Simulation summary

## TiSi (Pnma), free-standing 1.45 nm thick (010) film, 8 atomic layers, 300 K, current along [100]
RPBE on rescaled r²SCAN geometries results
remark: not checked against measurements
ballistic conductance per width (Fermi level shifted by -0.2 eV): 5.75 G₀/nm
ballistic conductance per width (Fermi level shifted by -0.1 eV): 4.21 G₀/nm
ballistic conductance per width (Fermi level shifted by +0.1 eV): 3.93 G₀/nm
ballistic conductance per width (Fermi level shifted by +0.2 eV): 4.82 G₀/nm

## rutile GeO$_{2}$, $\mathrm{Cr_{Ge}}$ center, in its lowest form at each charge
DD-r²SCAN results
remark: the supercell may bias an open shell's anisotropy; not checked against measurements
lowest principal value of the elastic dipole (positive if it expands the crystal) (charge -1, Fermi level at the valence band top): 3.1 eV
middle principal value of the elastic dipole (positive if it expands the crystal) (charge -1, Fermi level at the valence band top): 8.0 eV
highest principal value of the elastic dipole (positive if it expands the crystal) (charge -1, Fermi level at the valence band top): 8.1 eV

## decomposition of *Ir(CH$_{2}$CHCH$_{2}$)$_{3}$ to *Ir(CH$_{2}$CHCH$_{2}$)$_{2}$ and *CH$_{2}$CHCH$_{2}$ on CO-modified Ir(111) (CO coverage 5.6 nm⁻²), 1.61 nm² cell
harmonic transition-state theory on RPBE//rev-vdW-DF2 results
remark: the barrier may be too high, as the path starts above the reactants' lowest state; no saddle was found on the path; may be too fast, as any rise to the separated fragments isn't counted; the reactant is unbound in this method, so this means little
log10 of the forward rate constant in s⁻¹ (200 °C): 3.5
log10 of the forward rate constant in s⁻¹ (300 °C): 5.3
log10 of the forward rate constant in s⁻¹ (400 °C): 6.6

## RhAl (No. 221), in tension along [110], other stresses relaxed
r2SCAN results
remark: past the first instability in r2SCAN
distance between the Rh-Al neighbours that the load stretches most (at 10% tensile strain): 2.738 Å
distance between the Rh-Al neighbours that the load stretches most (at 12.5% tensile strain): 2.781 Å
distance between the Rh-Al neighbours that the load stretches most (at 15% tensile strain): 2.825 Å
distance between the Rh-Al neighbours that the load stretches most (at 17.5% tensile strain): 2.870 Å
distance between the Rh-Al neighbours that the load stretches most (at 20% tensile strain): 2.915 Å
distance between the Rh-Al neighbours that the load stretches most (at 22.5% tensile strain): 2.961 Å

## amorphous InGaO_x (In/Ga = 2/1), O atom (bonded to 3 In and 1 Ga at 2.03 to 2.18 Å), defect-free, quenched sample 5
LAK on r²SCAN geometries results
remark: such values missed their lab check; a learned potential made the glass
quadrupole coupling C_Q of ¹⁷O: -1.89 MHz

## uncharged 180° domain wall in an NbOI2-type monolayer of NbOClBr (Cl above, Br below), started within a pair of chains, two walls per 4 cells
LDA results
remark: not checked against measurements; the wall may be at a saddle, and functionals differ widely
wall energy (negative if stripes are preferred): 0.10 meV/Å
wall width (from the steepest gradient between rows): 4.1 Å
peak polar displacement between the walls as a share of the uniform layer's: 0.94

## interstitial O near SiO$_{2}$ on the (0001) and (000-1) faces of 4H-SiC, 0.4 Å into the amorphous SiO2 from interface 2, the C face, (000-1), of 4H-SiC against SiO2, bonded to 1 C + 1 Si at charge +1, bonded to 3 Si at charge -2
HSE06 results
remark: one site in one model
net spin moment (charge state -2): 0.00 μB
length of the O atom's shortest bond, to Si (charge state -2): 1.718 Å
intrinsic atomic orbital (IAO) charge of the O atom (charge state -2): -0.94 e

## freestanding Hf$_{0.5}$Zr$_{0.5}$O$_{2}$ membrane with (111) faces and 2 cation layers, derived from the polar oIII polymorph (Pca2_1), polar axis c, Hf and Zr in alternate planes, with 4 H2O taken up on each face and 1 × (H⁺ taken off on the positive face and H⁺ added on the negative face) per 45 Å² cell
HSE06 on r²SCAN+rVV10 geometries results
remark: not checked against measurements; some molecules are loosely bound and turn easily; sensitive to the arrangement of H; the k-mesh can miss a band edge
electron affinity (from the bulk band edge, polarization's negative face): 0.44 eV

## monoclinic HfO2 (P21/c), Nb on Hf's site next to Y on Hf's site, charge -1, spin 1/2, about C1 symmetry, nucleus: O with 3 Hf at 2.10 to 2.28 Å and 1 Nb at 2.22 Å, 2.22 Å from the atom with the most spin
r²SCAN on HSE06 geometries results
remark: the sign means little, as η is near 1
quadrupole coupling eQVzz/h of ¹⁷O: 1.07 MHz

## Ge (Fd-3m), Hf on Ge's site at the Lomer edge dislocation, Burgers vector 1/2⟨110⟩, line along ⟨110⟩, glide plane (001), core structure: 5/7 ring, one defect per 16.1 Å of line
r2SCAN results
remark: the crystal between the cell's cores is strongly sheared
distance from Hf to its nearest atom (at the core, charge 0): 2.61 Å
Löwdin charge of Hf (at the core, charge 0): 0.73 e
distance of its best site from the core's centre (charge 0): 4.7 Å
excess Voronoi volume of its best site in the clean core (charge 0): 2.5 %

## TaSi$_{2}$ (No. 180), $\mathrm{Be_{Ta}}$ center
PBEsol on r²SCAN geometries results
remark: not checked against measurements
solution energy (against bulk Be and bulk Ta): 3.44 eV

## bare GaAs(110) surface, reaction PH3(g) → PH2* + H* (dissociative adsorption; PH2 goes to the Ga atom and H to the As atom) at two top atoms that face each other across a trough (bare Ga and bare As), 1.35 nm² cell
r²SCAN+rVV10 results
remark: this method missed its lab check on barriers
activation barrier (from the adsorbed state): 0.67 eV
transition-state energy (relative to the separated reactants): -0.15 eV
reverse barrier: 0.13 eV